Calculations on Ti₄PdNi₃Si₄ (space group Pm, #6) with r2SCAN+rVV10 (remark: doubtful: it includes the strain energy of another functional's geometry) yield a formation energy of -0.9 eV/atom. With PET-OMat-S (machine-learned potential), we obtain for ordered Nb₀.₅Ta₀.₅Al₅ (space group P312, #149) a formation energy of -0.2 eV/atom. Calculations on InGa₃As₂Sb₂ (space group Amm2, #38) with DFT-r2SCAN yield a formation energy of -0.3 eV/atom. With DFT-PBEsol, we obtain for ordered Cd₀.₇₅Hg₀.₂₅Te (space group Pm, #6) a formation energy of -0.3 eV/atom.